Calculated properties

## C4H6N4O7 [P-1]
r2SCAN+rVV10 shifted to the HSE06 gap results
long-wavelength index of refraction: 1.71
ε_inf: 2.93
RI at 589 nm: 1.75
long-wavelength refractive-index anisotropy: 0.230
Δn at 589 nm: 0.251
Abbe number Vd: 29

## C28H30MnN6O8S2 [P-1]
r2SCAN+rVV10 results
unsigned quadrupole coupling constant (QCC) of S: 35.1 MHz
highest-frequency S NQR line: 17.6 MHz

## monoclinic terbium(III) oxide
r2SCAN results
m*_DOS (electrons): 1.1 m₀
NC (300 K): 3e+19 per cm³
energy of the next conduction band above the lowest one: 0.71 eV
hole effective mass: 3.6 m₀
hole density-of-states effective mass: 4.8 m₀
valence-band effective DOS at 300 K: 2.7e+20 per cm³

## Pu2F5 [C2/c]
r2SCAN+U results
average QTAIM charge of Pu: 2.04 e
average QTAIM charge of F: -0.81 e

## VScSi [P4/nmm]
r2SCAN results
unsigned quadrupole coupling constant (QCC) of V: 0.933 MHz
highest-frequency V NQR line: 0.200 MHz
Si-site Vzz: -0.48 ×10²¹ V/m²
asymmetry parameter η of the Si EFG tensor: 0.00

## C25H20Cl4O8S4Si [I-4]
r2SCAN+rVV10 shifted to the HSE06 gap results
long-wavelength index of refraction: 1.77
ε_inf: 3.15
RI at 589 nm: 1.82
long-wavelength refractive-index anisotropy: 0.004
Δn at 589 nm: 0.010
Abbe number Vd: 23

## Na3SnSi3O9F [C2/m]
r2SCAN results
m*_DOS (electrons): 0.53 m₀
NC (300 K): 9.6e+18 per cm³
energy of the next conduction band above the lowest one: 1.33 eV
hole effective mass: 7.0 m₀
hole density-of-states effective mass: 6.9 m₀
valence-band effective DOS at 300 K: 4.5e+20 per cm³

## CuPdYLa [F-43m]
r2SCAN results
imaginary dielectric function ε2 (interband only) at 3 eV: 13
imaginary dielectric function ε2 (interband only) at 5 eV: 8.4